Computed values

cubic calcium metasilicate perovskite [Pm-3m], ε_biax = -2.25% in the (001) plane by rMGGAC (remark: doubtful: the run may have ended in a false, metastable or unconverged electronic or spin state) => hole eff. mass (directional harmonic avg.) 0.910 m0
InAlCs2C4O12 [P-1], in the unit cell of Cs2AlGaC4O12 by DFT-PBEsol (remark: doubtful) => hole eff. mass (directional harmonic avg.) 3.677 m0
magnesium zirconate (MgZrO3) [P4mm] by r²SCAN+rVV10 (remark: doubtful) => hole eff. mass (directional harmonic avg.) 1.514 m0
lutetium(III) sulfide (Lu2S3) [Pnma] by r²SCAN+D3(BJ) => hole eff. mass (directional harmonic avg.) 0.538 m0
PbGeSeO6 [P312] by DFT (r2SCAN) => hole eff. mass (directional harmonic avg.) 0.603 m0, GH 58.02 GPa, Young's modulus (Voigt–Reuss–Hill average) 150.8 GPa, elastic stiffness coefficient c11 271.2 GPa, elastic stiffness coefficient c12 115.2 GPa
BiInCs2Br6 [Fm-3m], (001)-plane biaxial strain: +2%, cell clamped out of plane by DFT-PBEsol => hole eff. mass (directional harmonic avg.) 0.064 m0, strain energy per atom 4.119 meV per atom, mean in-plane stress (negative in compression) 0.820 GPa
Mg2Al2Se5 [P-3m1], +3% shear strain between [1-100] and [0001] by rev-vdW-DF2 => hole eff. mass (directional harmonic avg.) 0.689 m0, strain energy per atom 0.738 meV per atom, shear stress 0.294 GPa
GaIn3AlN5 [R3m] by DFT-PBEsol (remark: doubtful: the gap is so narrow that the bands may be inverted) => hole eff. mass (directional harmonic avg.) 0.125 m0